- gaseous LaCl2(OtBu), name: (tert-butoxo)dichlorolanthanum: ωB97X-D3(BJ) La-Cl distance (center to ligand) 2.626 Å, La-O distance 2.127 Å, Cl-La-Cl angle 121 degrees, smallest Cl-La-O angle 114 degrees, largest Cl-La-O angle 115 degrees